copper germanide (space group P63cm) | r2SCAN | formation energy from the elements 0.0 eV atom⁻¹
SrAgAl4Si2 (space group R-3m) | r2SCAN | mean atomic volume 21 A^3/atom
lanthanum nitride (space group R3m) | r2SCAN+D4 | formation energy from the elements -1.6 eV atom⁻¹; vs experimental value: LaN (rock salt, Fm-3m): formation enthalpy -302 kJ/mol, or -1.57 eV/atom
CsTlCu2O2 (space group P-4m2) | r2SCAN+U | formation energy from the elements -0.9 eV atom⁻¹